{"formula": "CaCu2Zn2", "sg": "I4/mmm", "case": "neutral Zn vacancy (5-fold site), 30-atom cell, from the pure elements", "xc": "DFT (r2SCAN)", "formation energy E_f [eV]": 0.84}
{"formula": "CaMgSn6", "sg": "#123", "case": "neutral Ca-on-Mg antisite defect, 32-atom cell, μi = μi(pure element)", "xc": "DFT (PBEsol)", "formation energy E_f [eV]": -1.69}
{"formula": "VTe4", "sg": "#66", "case": "neutral Te vacancy, 30-atom host supercell, V-rich regime", "xc": "DFT (PBEsol)", "remark": "doubtful", "formation energy E_f [eV]": -0.13}
{"formula": "Sr2Ir4SnSb3", "sg": "#115", "case": "neutral Sb vacancy (4-fold site), 30-atom cell, μi = μi(pure element)", "xc": "DFT (PBEsol)", "formation energy E_f [eV]": 2.87}
{"formula": "Ta2CN", "sg": "#36", "case": "neutral Ta vacancy, 32-atom cell, μi = μi(pure element)", "xc": "r2SCAN+D3(BJ)-ATM", "remark": "doubtful: it includes the strain energy of another functional's geometry", "formation energy E_f [eV]": 4.23}
{"formula": "TiSn2PtSe8", "sg": "P1", "case": "neutral Sn-on-Se antisite (site 3 of 8), 24-atom cell, from the pure elements", "xc": "PET-OMat-S (machine-learned potential)", "remark": "doubtful: it includes the strain energy of another functional's geometry", "formation energy E_f [eV]": 0.40}
{"formula": "SbSeCl", "sg": "P21/m", "case": "neutral Se vacancy, 24-atom cell, from the pure elements", "xc": "rVV10", "formation energy E_f [eV]": 1.20}
{"formula": "La8SiSb5", "sg": "I-4", "case": "neutral La vacancy (3-fold site), 28-atom cell, from the pure elements", "xc": "hybrid DFT (HSE06)", "remark": "doubtful: it includes the strain energy of another functional's geometry", "formation energy E_f [eV]": 2.08}
{"formula": "NbV5Mo2", "sg": "#139", "case": "neutral Nb vacancy, 32-atom cell, μi = μi(pure element)", "xc": "DFT (PBEsol)", "formation energy E_f [eV]": 2.91}
{"formula": "Zr3V2C5", "sg": "#166", "case": "neutral Zr vacancy (site 1 of 2), 40-atom cell, μi = μi(pure element)", "xc": "DFT (r2SCAN)", "formation energy E_f [eV]": 8.11}
{"formula": "Pb3Se2Te", "sg": "#10", "case": "neutral Pb vacancy (site 4 of 4), 24-atom cell, μi = μi(pure element)", "xc": "hybrid DFT (HSE06)", "remark": "doubtful: it includes the strain energy of another functional's geometry", "formation energy E_f [eV]": 2.61}
{"formula": "Zr2CuAs4", "sg": "#115", "case": "neutral interstitial Kr, 28-atom cell, μi = μi(pure element)", "xc": "SG4", "remark": "doubtful: it includes the strain energy of another functional's geometry", "formation energy E_f [eV]": 5.45}
{"formula": "Ge2SSe", "sg": "#156", "case": "neutral Se vacancy (site 3 of 3), 48-atom cell, μi = μi(pure element)", "xc": "optPBE-vdW", "remark": "doubtful: it includes the strain energy of another functional's geometry", "formation energy E_f [eV]": 1.95}
{"formula": "In4NAs3", "sg": "Amm2", "case": "neutral As vacancy (site 2 of 2), 32-atom cell, from the pure elements", "xc": "DFT-LDA", "remark": "doubtful: it includes the strain energy of another functional's geometry", "formation energy E_f [eV]": 1.30}
{"formula": "InGa4N5", "sg": "Imm2", "case": "neutral H interstitial, 30-atom cell, from the pure elements", "xc": "PET-OMat-S+D3(BJ) (machine-learned potential)", "formation energy E_f [eV]": 1.27}
{"formula": "Sc6SnSe5", "sg": "#12", "case": "neutral Se vacancy (site 1 of 3), 36-atom cell, μi = μi(pure element)", "xc": "BEEF-vdW", "remark": "doubtful: it includes the strain energy of another functional's geometry", "formation energy E_f [eV]": 3.58}